Calculated properties

## monoclinic TaNb2VO10 (Cm, monoclinic)
PBEsol results
formation enthalpy: -2.65 eV/atom

## hexagonal BaPt (P63/mmc, hexagonal)
RPA@r2SCAN results
remark: doubtful: it includes the strain energy of another functional's geometry
formation enthalpy: -0.80 eV/atom

## monoclinic C7H3F2Sb (P21/m, monoclinic)
SevenNet-l3i5+D3(BJ) (machine-learned potential) results
formation enthalpy: -0.11 eV/atom

## Ga4Al3N4As3 (Imm2)
PET-OMat-S (machine-learned potential) results
formation enthalpy: -0.48 eV/atom